Computed values

At the r2SCAN shifted to the HSE06 gap level, NaBiW2O8 (I-4) shows an absorption threshold for vertical transitions at α = 1 μm⁻¹ of 4.74 eV, a calculated absorption onset relative to the band gap of 0.52 eV, an absorption threshold for vertical transitions at α = 10 μm⁻¹ of 4.74 eV, an α_direct at λ = 589 nm of 0.00 per μm and a maximum theoretical PV efficiency for a 0.5-micrometer-thick absorber (direct absorption only) of 0.0 %. According to r2SCAN+rVV10 shifted to the HSE06 gap, TlAgB2Br8 (R-3, #148) has an absorption threshold for vertical transitions at α = 1 μm⁻¹ of 4.97 eV, a calculated absorption onset relative to the band gap of 0.36 eV, an absorption threshold for vertical transitions at α = 10 μm⁻¹ of 5.40 eV, an α_direct at λ = 589 nm of 0.00 per μm and a maximum theoretical PV efficiency for a 0.5-micrometer-thick absorber (direct absorption only) of 0.0 %. According to r2SCAN+rVV10 shifted to the HSE06 gap, C22H34O4 (P-1, #2) has an absorption threshold for vertical transitions at α = 1 μm⁻¹ of 6.04 eV, a calculated absorption onset relative to the band gap of 0.09 eV, an absorption threshold for vertical transitions at α = 10 μm⁻¹ of 6.58 eV, an α_direct at λ = 589 nm of 0.00 per μm and a maximum theoretical PV efficiency for a 0.5-micrometer-thick absorber (direct absorption only) of 0.0 %. According to r2SCAN shifted to the HSE06 gap, Cs3AcV2O8 (P-3m1, #164) has an absorption threshold for vertical transitions at α = 1 μm⁻¹ of 5.15 eV, a calculated absorption onset relative to the band gap of 0.00 eV, an absorption threshold for vertical transitions at α = 10 μm⁻¹ of 5.39 eV, an α_direct at λ = 589 nm of 0.00 per μm and a maximum theoretical PV efficiency for a 0.5-micrometer-thick absorber (direct absorption only) of 0.0 %. According to r2SCAN+U+rVV10 shifted to the HSE06 gap, Na3Tl3CrBr8 (C2/m, #12) has an absorption threshold for vertical transitions at α = 1 μm⁻¹ of 2.91 eV, a calculated absorption onset relative to the band gap of 0.10 eV, an absorption threshold for vertical transitions at α = 10 μm⁻¹ of 5.56 eV, an α_direct at λ = 589 nm of 0.00 per μm and a maximum theoretical PV efficiency for a 0.5-micrometer-thick absorber (direct absorption only) of 2.3 %. At the r2SCAN shifted to the HSE06 gap level, LuSc3(BO3)4 (P-1) shows an absorption threshold for vertical transitions at α = 1 μm⁻¹ of 6.42 eV, a calculated absorption onset relative to the band gap of 0.12 eV, an absorption threshold for vertical transitions at α = 10 μm⁻¹ of 6.92 eV, an α_direct at λ = 589 nm of 0.00 per μm and a maximum theoretical PV efficiency for a 0.5-micrometer-thick absorber (direct absorption only) of 0.0 %. According to r2SCAN shifted to the HSE06 gap, Rb2Na2CeO4 (C2/m, #12) has an absorption threshold for vertical transitions at α = 1 μm⁻¹ of 3.92 eV, a calculated absorption onset relative to the band gap of 0.23 eV, an absorption threshold for vertical transitions at α = 10 μm⁻¹ of 4.10 eV, an α_direct at λ = 589 nm of 0.00 per μm and a maximum theoretical PV efficiency for a 0.5-micrometer-thick absorber (direct absorption only) of 0.1 %. According to r2SCAN shifted to the HSE06 gap, Na4PuMo4O16 (I4_1/a, #88) has an absorption threshold for vertical transitions at α = 1 μm⁻¹ of 3.52 eV, a calculated absorption onset relative to the band gap of 0.06 eV, an absorption threshold for vertical transitions at α = 10 μm⁻¹ of 5.31 eV, an α_direct at λ = 589 nm of 0.00 per μm and a maximum theoretical PV efficiency for a 0.5-micrometer-thick absorber (direct absorption only) of 0.8 %.